First-principles data

NaV3(PO4)3 (Ima2) was studied in r2SCAN+U, where its nearest neighbours (P–O) equals 1.51 Å, its nearest neighbours (V–O) equals 2.00 Å and its nearest neighbours (Na–O) equals 2.56 Å.

Ba2GdUO6 (Fm-3m) was studied in r2SCAN+U, where its nearest neighbours (U–O) equals 2.14 Å, its nearest neighbours (Gd–O) equals 2.26 Å and its nearest neighbours (Ba–O) equals 3.12 Å.

Within r2SCAN+rVV10, AgCmSe2 (P-421m) is found to have a nearest neighbours (Ag–Se) of 2.73 Å and a nearest neighbours (Cm–Se) of 2.88 Å.

C3H6ClN3 (P2_1/c) was studied in r2SCAN+rVV10, where its nearest neighbours (H–N) equals 1.03 Å, its nearest neighbours (C–H) equals 1.08 Å, its nearest neighbours (C–N) equals 1.33 Å and its nearest neighbours (H–Cl) equals 2.04 Å.

NiPd2Cu2 (C2/m) was studied in r2SCAN meta-GGA, where its nearest neighbours (Cu–Cu) equals 2.56 Å and its nearest neighbours (Ni–Pd) equals 2.57 Å.

KNp(SO4)2 (P-1) was studied in r2SCAN meta-GGA, where its nearest neighbours (S–O) equals 1.47 Å, its nearest neighbours (Np–O) equals 2.45 Å and its nearest neighbours (K–O) equals 2.67 Å.

Within r2SCAN+rVV10, SbS24I3 (R3m) is found to have a nearest neighbours (S–S) of 2.05 Å and a nearest neighbours (Sb–I) of 2.78 Å.

CsCrSnCl6 (P312) was studied in r2SCAN+U+rVV10, where its nearest neighbours (Cr–Cl) equals 2.37 Å, its nearest neighbours (Sn–Cl) equals 2.82 Å and its nearest neighbours (Cs–Cl) equals 3.42 Å.

Within r2SCAN meta-GGA, Sr3Pt3Zn (Cmcm) is found to have a nearest neighbours (Pt–Zn) of 2.61 Å, a nearest neighbours (Pt–Pt) of 2.75 Å and a nearest neighbours (Sr–Pt) of 3.06 Å.

RhPt12Sn3 (P4/mmm) was studied in r2SCAN meta-GGA, where its nearest neighbours (Pt–Pt) equals 2.78 Å, its nearest neighbours (Rh–Pt) equals 2.78 Å and its nearest neighbours (Pt–Sn) equals 2.82 Å.

FeAlSi (I4mm) was studied in r2SCAN meta-GGA, where its nearest neighbours (Fe–Si) equals 2.43 Å and its nearest neighbours (Al–Si) equals 2.45 Å.

Li3Ho2ErSe6 (C2/m) was studied in r2SCAN meta-GGA, where its nearest neighbours (Er–Se) equals 2.83 Å, its nearest neighbours (Li–Se) equals 2.83 Å and its nearest neighbours (Ho–Se) equals 2.84 Å.

Within r2SCAN meta-GGA, SrAs2P (C2/m) is found to have a nearest neighbours (P–P) of 2.26 Å, a nearest neighbours (As–P) of 2.33 Å and a nearest neighbours (Sr–As) of 3.11 Å.

Within r2SCAN+rVV10, Na2Ga2TeSe3 (C2) is found to have a nearest neighbours (Ga–Se) of 2.40 Å, a nearest neighbours (Ga–Te) of 2.61 Å and a nearest neighbours (Na–Se) of 2.87 Å.

Within r2SCAN+rVV10, Cs3LiNp3Se8 (R-3m) is found to have a nearest neighbours (Np–Se) of 2.81 Å, a nearest neighbours (Li–Se) of 2.92 Å and a nearest neighbours (Cs–Se) of 3.54 Å.

TlCuFeF6 (C2) was studied in r2SCAN+U, where its nearest neighbours (Fe–F) equals 1.89 Å, its nearest neighbours (Cu–F) equals 1.92 Å and its nearest neighbours (Tl–F) equals 2.72 Å.